{"formula": "AgBiSr2", "sg": "P4/mmm", "case": "P4/mmm site ordering, fraction of unlike pairs = 67%", "xc": "WC", "average DOS within approximately ±0.4 eV of the Fermi level [states/eV per atom]": 0.341}